DFT results

Compound; Symmetry; System; Method; Remark; E_ads(dissociated O2, adjacent fragments, RPBE) [eV]
Pd-Ag compound Pd4Ag3; R-3m; (10-17)-oriented surface; RPBE; on (10−17), next to Ag and Pd; -1.23
Pd-Au-In compound Pd4Au3In; I4/mmm; (114)-oriented surface; RPBE; on (114), next to Au, In and Pd; -0.11
calcium platinum gallium phosphide Ca2Pt7GaP3; I-4m2; (116)-oriented surface; RPBE; on (116), next to Ca, P and Pt; -4.57
B2 ScCu; Pm-3m; (110) surface; RPBE; on (110), next to Cu and Sc; -9.11